We ran revPBE+D3 on scheelite-type MoBaO<sub>4</sub> (I4<sub>1</sub>/a, #88) and found that its electronic contribution to the dielectric constant is 3.50.
We ran HSE06 on InBr (Cmcm) (on the r2SCAN+rVV10 structure) (remark: on the structure from r²SCAN+rVV10) and found that its electronic contribution to the dielectric constant is 7.14. In the lab, it shows an electronic permittivity of 6.5.